DFT (r2SCAN) predicts that orthorhombic W3Ru3Pt2 (Pmmm) has a width of the hyperbolic frequency range of 0.00 eV and an avg. Im ε_inter for λ from 800 to 2500 nm of 66. DFT (r2SCAN) predicts that BaPdIn3 (Cmcm) has a width of the hyperbolic frequency range of 0.00 eV and an avg. Im ε_inter for λ from 800 to 2500 nm of 39.